First-principles data

Within LDA, Tl2TeCl6 (Fm-3m) (uniaxial strain ε = +2% along [001]) (remark: doubtful) is found to have a harmonic average of the effective mass of holes over crystal directions of 3.334 m0.

An atomically thin sheet of MoWS4 was studied in PW91 (remark: doubtful), where its harmonic average of the effective mass of holes over crystal directions equals 0.493 m0.

SnSi5C6 (P31m) was studied in r²SCAN, where its harmonic average of the effective mass of holes over crystal directions equals 0.637 m0.

low quartz (SiO2) (+2.4% (0001) biaxial strain, out-of-plane dimension fixed) was studied in PBE (remark: doubtful), where its harmonic average of the effective mass of holes over crystal directions equals 3.626 m0.

Within r²SCAN, LaYAl2O6 (R32) (remark: doubtful) is found to have a harmonic average of the effective mass of holes over crystal directions of 1.024 m0.

Within PBEsol, Al3PAs2 (Imm2) (-1.5% uniaxial strain along [010]) is found to have a harmonic average of the effective mass of holes over crystal directions of 0.275 m0, a strain energy of 1.801 meV/atom and a stress along the uniaxial loading direction (positive for tension) of -1.715 GPa.

Mg3Cd2O5 (Immm) (biaxially strained by +3% in the (001) plane) was studied in PBE, where its harmonic average of the effective mass of holes over crystal directions equals 1.706 m0.

Ge3SiO8 (C2/m) (+2.25% uniaxial strain along [100]) was studied in PBE+D3(BJ), where its harmonic average of the effective mass of holes over crystal directions equals 1.426 m0.

Within RPBE, Sc2O2S (I4/mmm) (cell parameters taken from Sc2O2Se) is found to have a harmonic average of the effective mass of holes over crystal directions of 0.690 m0.

Pb2ZrSnO6 (P4/mmm) was studied in PBEsol (remark: doubtful), where its harmonic average of the effective mass of holes over crystal directions equals 0.501 m0.

KYTi2O6 (P4/mmm) (on the lattice of KYHf2O6) was studied in r²SCAN, where its harmonic average of the effective mass of holes over crystal directions equals 1.527 m0.

Within r2SCAN+rVV10, Pb2BiNbO6 (Amm2) (on the lattice of Ba2BiNbO6) is found to have a harmonic average of the effective mass of holes over crystal directions of 0.593 m0.

Within PBEsol, Al3GaP4 (P-43m) (biaxially strained by -1.6% in the (111) plane) is found to have a harmonic average of the effective mass of holes over crystal directions of 0.318 m0.

Within PBE+D3(BJ), In8Se5S3 (P3m1) is found to have a harmonic average of the effective mass of holes over crystal directions of 0.137 m0, a VRH shear modulus G of 15.47 GPa, an isotropic Young's modulus in the Voigt–Reuss–Hill (VRH) scheme of 39.20 GPa, an elastic constant C11 of 66.89 GPa and an elastic constant C12 of 23.13 GPa.

YScGa2N4 (I-4) was studied in r²SCAN, where its harmonic average of the effective mass of holes over crystal directions equals 1.919 m0.

Within r²SCAN, B4 MgO (biaxially strained by +2% in the (11-20) plane) is found to have a harmonic average of the effective mass of holes over crystal directions of 1.099 m0.